Calculated properties

1. N5 Sn4 (C2/m): r²SCAN average of the 6 shortest interatomic distances from the Sn site 2.270 Å
2. Mo2 Se4 Sn1 Te2 (Cm): r2SCAN+rVV10 average of the 6 shortest interatomic distances from the Sn site 2.870 Å
3. Se4 Sn1 Te1 (C2/m): r2SCAN+D3(BJ) average of the 6 shortest interatomic distances from the Sn site 2.727 Å
4. Sn3Pb5O8 (Cm): HSE average of the 6 shortest interatomic distances from the Sn site 2.642 Å